Computed values

Crystal; Symmetry; Case; Method; Remark; Initial-state Ti 2p binding-energy shift from the perfect crystal (mean over 2 atoms 2.9 Å from the defect's centre) [eV]; Initial-state Ti 2p binding-energy shift from the perfect crystal (mean over 3 atoms 3.5 Å from the defect's centre) [eV]
rutile TiO2; P42/mnm; Ni on Ti's site, charge 0; DFT-r2SCAN; "such values missed their lab check, which had only other elements; metastable, as the same atoms form a lower defect; the ground state's spin is unsure"; 0.00; -0.01